Computed values

AgCu7(100) surface (space group I4/mmm), 3.7 Å thick film / PBEsol / work function φ: 4.69 eV
AuBiAs (space group P213), (001) surface, 9.8 Å film / PBEsol / work function φ: 4.22 eV
Sr4Sb2N, slab cut parallel to the (100) plane, ~10 Å thick, indexed on the ordered crystal's axes, outermost Sb replaced by As / HSE06 / work function φ: 3.44 eV
Rh3Sn4, slab cut parallel to the (100) plane, thickness ≈ 12 Å / r²SCAN / work function φ: 4.29 eV